DFT results

[DFT (r2SCAN)] Be1 Mn5 Te6 (space group Cm) (remark: not the ground state): longitudinal sound velocity vl (polycrystalline) = 3.686 km s⁻¹, shear sound speed (polycrystalline) = 1.784 km s⁻¹, Debye characteristic temperature from elastic data = 191.0 K
[DFT-PBEsol] Ba2 Ca1 Fe2 O9 Ru1 (space group P-3m1): longitudinal sound velocity vl (polycrystalline) = 6.536 km s⁻¹, shear sound speed (polycrystalline) = 3.559 km s⁻¹, Debye characteristic temperature from elastic data = 520.5 K
[PET-MAD-S 1.6 (machine-learned potential)] half-Heusler HfPtPb (space group F-43m): longitudinal sound velocity vl (polycrystalline) = 3.582 km s⁻¹, shear sound speed (polycrystalline) = 1.737 km s⁻¹, Debye characteristic temperature from elastic data = 206.8 K
[PBEsol+D4] Ba3 O5 Si1 (space group P-43m): longitudinal sound velocity vl (polycrystalline) = 4.836 km s⁻¹, shear sound speed (polycrystalline) = 2.412 km s⁻¹, Debye characteristic temperature from elastic data = 309.1 K
[GFN1-xTB (tight binding)] Al4 Ga1 In1 P6 (space group P1): longitudinal sound velocity vl (polycrystalline) = 6.274 km s⁻¹, shear sound speed (polycrystalline) = 3.429 km s⁻¹, Debye characteristic temperature from elastic data = 404.4 K
[MACE-MPA-0 (machine-learned potential)] Bi1 C1 La3 (space group Pm-3m): longitudinal sound velocity vl (polycrystalline) = 3.303 km s⁻¹, shear sound speed (polycrystalline) = 1.744 km s⁻¹, Debye characteristic temperature from elastic data = 192.1 K
[hybrid DFT (HSE06)] cubic KTaO3: longitudinal sound velocity vl (polycrystalline) = 7.523 km s⁻¹, shear sound speed (polycrystalline) = 4.429 km s⁻¹, Debye characteristic temperature from elastic data = 626.6 K [observed: Debye temperature = 594 K (cubic perovskite, from elastic constants, low-temperature limit)]
[DFT (r2SCAN)] ordered BeZn0.5Hg0.5S2 (space group Pm): longitudinal sound velocity vl (polycrystalline) = 5.316 km s⁻¹, shear sound speed (polycrystalline) = 2.908 km s⁻¹, Debye characteristic temperature from elastic data = 367.6 K
[DFT-PBEsol] Pd4Ni4Sn3Ge (space group Cm): longitudinal sound velocity vl (polycrystalline) = 4.592 km s⁻¹, shear sound speed (polycrystalline) = 2.098 km s⁻¹, Debye characteristic temperature from elastic data = 286.4 K
[DFT (r2SCAN)] Fe1 Nb1 Ru2 (space group P4/mmm): longitudinal sound velocity vl (polycrystalline) = 6.090 km s⁻¹, shear sound speed (polycrystalline) = 3.204 km s⁻¹, Debye characteristic temperature from elastic data = 436.5 K
[PBE0] Cs1 Se1 Te1 Ti1 (space group Cc): longitudinal sound velocity vl (polycrystalline) = 2.142 km s⁻¹, shear sound speed (polycrystalline) = 1.125 km s⁻¹, Debye characteristic temperature from elastic data = 109.4 K
[MACE-MPA-0 (machine-learned potential)] Cr2CoGe (space group F-43m): longitudinal sound velocity vl (polycrystalline) = 5.765 km s⁻¹, shear sound speed (polycrystalline) = 2.815 km s⁻¹, Debye characteristic temperature from elastic data = 413.2 K
[DFT-PBEsol] Fe1 Ni1 Pd1 (space group I4mm): longitudinal sound velocity vl (polycrystalline) = 5.660 km s⁻¹, shear sound speed (polycrystalline) = 2.939 km s⁻¹, Debye characteristic temperature from elastic data = 425.2 K
[DFT-PBEsol] ordered CuGa2PSe0.5S1.5 (space group C2): longitudinal sound velocity vl (polycrystalline) = 5.460 km s⁻¹, shear sound speed (polycrystalline) = 2.954 km s⁻¹, Debye characteristic temperature from elastic data = 365.2 K
[DFT-PBEsol] CsVSe2 (space group C2/c): longitudinal sound velocity vl (polycrystalline) = 2.531 km s⁻¹, shear sound speed (polycrystalline) = 1.342 km s⁻¹, Debye characteristic temperature from elastic data = 141.0 K
[DFT (r2SCAN)] Be3 Ge2 Li6 Si1 (space group Imm2): longitudinal sound velocity vl (polycrystalline) = 7.206 km s⁻¹, shear sound speed (polycrystalline) = 4.670 km s⁻¹, Debye characteristic temperature from elastic data = 662.8 K
[DFT (r2SCAN)] As7 O24 Sb1 Zn12 (space group P1): longitudinal sound velocity vl (polycrystalline) = 3.580 km s⁻¹, shear sound speed (polycrystalline) = 1.985 km s⁻¹, Debye characteristic temperature from elastic data = 263.6 K
[DFT-PBEsol] B2 Ga1 P3 (space group Imm2): longitudinal sound velocity vl (polycrystalline) = 8.629 km s⁻¹, shear sound speed (polycrystalline) = 5.341 km s⁻¹, Debye characteristic temperature from elastic data = 727.9 K
[DFT-PBEsol] Mo6SbAs (space group Pm-3): longitudinal sound velocity vl (polycrystalline) = 6.023 km s⁻¹, shear sound speed (polycrystalline) = 3.105 km s⁻¹, Debye characteristic temperature from elastic data = 415.2 K
[DFT-PBEsol] Ba2Ru2AsP (space group Imma): longitudinal sound velocity vl (polycrystalline) = 3.208 km s⁻¹, shear sound speed (polycrystalline) = 1.863 km s⁻¹, Debye characteristic temperature from elastic data = 205.3 K
[PET-OMat-S+D3(BJ) (machine-learned potential)] ordered In0.1Ga0.3Al0.6As0.6Sb0.4 (space group C2): longitudinal sound velocity vl (polycrystalline) = 4.734 km s⁻¹, shear sound speed (polycrystalline) = 2.630 km s⁻¹, Debye characteristic temperature from elastic data = 295.0 K
[MACE-MPA-0 (machine-learned potential)] Ag1 Bi1 Sr2 (space group Fm-3m): longitudinal sound velocity vl (polycrystalline) = 2.629 km s⁻¹, shear sound speed (polycrystalline) = 1.496 km s⁻¹, Debye characteristic temperature from elastic data = 153.9 K
[PET-OMat-S (machine-learned potential)] Ga6Al4P8SbAs (space group Pm): longitudinal sound velocity vl (polycrystalline) = 5.917 km s⁻¹, shear sound speed (polycrystalline) = 3.437 km s⁻¹, Debye characteristic temperature from elastic data = 405.6 K
[HISS] Co3 Ir1 Nb4 Pb4 (space group P-43m): longitudinal sound velocity vl (polycrystalline) = 4.817 km s⁻¹, shear sound speed (polycrystalline) = 2.481 km s⁻¹, Debye characteristic temperature from elastic data = 313.9 K
[DFT-PBEsol] O6 Si2 V1 (space group C2/c): longitudinal sound velocity vl (polycrystalline) = 7.659 km s⁻¹, shear sound speed (polycrystalline) = 4.286 km s⁻¹, Debye characteristic temperature from elastic data = 631.4 K
[DFT-PBEsol] Co3Pt3Ni2 (space group Immm): longitudinal sound velocity vl (polycrystalline) = 5.172 km s⁻¹, shear sound speed (polycrystalline) = 2.754 km s⁻¹, Debye characteristic temperature from elastic data = 396.4 K
[DFT-PBEsol] ordered In0.6Al0.4P0.8As0.2 (space group Imm2): longitudinal sound velocity vl (polycrystalline) = 5.345 km s⁻¹, shear sound speed (polycrystalline) = 2.918 km s⁻¹, Debye characteristic temperature from elastic data = 337.1 K
[PET-OMat-S (machine-learned potential)] SnZn3S4 (space group P-43m) (remark: doubtful: the cell is unstable against strain in DFT): longitudinal sound velocity vl (polycrystalline) = 4.171 km s⁻¹, shear sound speed (polycrystalline) = 1.534 km s⁻¹, Debye characteristic temperature from elastic data = 181.1 K
[GFN1-xTB (tight binding)] Al1 As1 B3 N1 P2 (space group Pm): longitudinal sound velocity vl (polycrystalline) = 8.578 km s⁻¹, shear sound speed (polycrystalline) = 5.077 km s⁻¹, Debye characteristic temperature from elastic data = 724.1 K
[DFT-PBEsol] Al1 C3 In2 N3 Si3 (space group P31m): longitudinal sound velocity vl (polycrystalline) = 8.260 km s⁻¹, shear sound speed (polycrystalline) = 4.796 km s⁻¹, Debye characteristic temperature from elastic data = 696.1 K
[DFT-PBEsol] Ca6 Cu2 N4 O1 S1 (space group I4/mmm): longitudinal sound velocity vl (polycrystalline) = 6.479 km s⁻¹, shear sound speed (polycrystalline) = 3.645 km s⁻¹, Debye characteristic temperature from elastic data = 479.9 K
[DFT-PBEsol] Gd1 Ge1 Ni4 (space group Cmmm): longitudinal sound velocity vl (polycrystalline) = 5.220 km s⁻¹, shear sound speed (polycrystalline) = 2.744 km s⁻¹, Debye characteristic temperature from elastic data = 382.4 K